near-interface V_O at the 4H-SiC(1-100)/SiO2 interface, 4.6 Å into the amorphous SiO2 from interface 2, at a site bonded to 2 Si by HSE06 (remark: one site in one model; one charge is only metastable; this method missed its lab check) => vertical level above valence band of 4H-SiC (charge -1 to 0) 2.11 eV, relaxation energy after the vertical transition (charge -1 to 0) 1.31 eV, mass-weighted displacement ΔQ between the charge states (0/-1) 8.1 amu^½ Å